Calculated properties

formula	symmetry	system	theory	result
ZrTi3Nb3	-	thin film exposing the (001) face, film thickness ~15 Å, plane indexed on the ordered lattice, Sc replacing the outermost Zr atoms	GGA-PBEsol	mean NN distance 2.712 Å; vertical distance between the top and bottom atoms 13.95 Å; distance from a substituent to the closest unsubstituted atom of the slab 2.903 Å
YRu4P2	#136	(001) face, 7.5 Å thin film	r²SCAN	mean NN distance 2.414 Å; film thickness (nucleus to nucleus) 5.686 Å; shortest interatomic distance 2.321 Å
CaY2Ru	#123	(110) face, 4.8 Å thin film	r²SCAN	mean NN distance 2.945 Å; film thickness (nucleus to nucleus) 2.711 Å; shortest interatomic distance 2.710 Å
NiAl2	-	thin film exposing the (100) face, ~8 Å thick ({100} of the parent tetragonal lattice), outermost Al replaced by In	GGA-PBEsol	mean NN distance 2.504 Å; vertical distance between the top and bottom atoms 7.156 Å; distance from a substituent to the closest unsubstituted atom of the slab 2.685 Å